{"formula": "the reaction RuF4* → RuF3* + F* on Al-terminated RuAl(100) precovered with 7.4 C per nm²", "case": "1.07 nm² cell", "xc": "RPBE//rev-vdW-DF2", "remark": "the layer has a lower arrangement that the search missed; the surface itself rearranges; the layer rearranges into a lower form than its reference; the search may have missed a lower arrangement of the layer; further bonds break past the saddle", "change in apparent activation energy relative to the clean surface, both measured from the gas phase [eV]": 0.40}
{"formula": "reaction Ir(MeCp)(chd)* → Ir(MeCp)* + chd* on Ir(111)", "case": "chd: 1,3-cyclohexadiene", "xc": "RPBE//rev-vdW-DF2", "remark": "this method puts whole depositions too far uphill", "energy of reaction with all species adsorbed separately [eV]": -2.40}
{"formula": "Zr7As4", "sg": "C2/m", "case": "r2SCAN structure, axes b < c < a", "xc": "r2SCAN+SOC + Boltzmann transport with a constant mean free path", "remark": "the same calculation in r2SCAN missed its lab check; a component's sign depends on the scattering that is assumed; so anisotropic that a polycrystal's value can lie far from the mean", "low-field ordinary Hall constant at 295 K, averaged over field directions (positive if hole-like) [×10⁻¹⁰ m³/C]": 1.87}
{"formula": "Ge4Se3S", "sg": "P-1", "case": "B on Ge's site, an ordered alloy, on the 2i site with 3 Se neighbours at a mean 2.55 Å", "xc": "DD-RSH-CAM", "dNN(B–Se) at q = +1 [Å]": 1.95, "magnitude of the B displacement from its lattice site for defect charge +1 [Å]": 1.21, "dNN(B–Se) at q = -1 [Å]": 2.06, "magnitude of the B displacement from its lattice site for defect charge -1 [Å]": 0.59}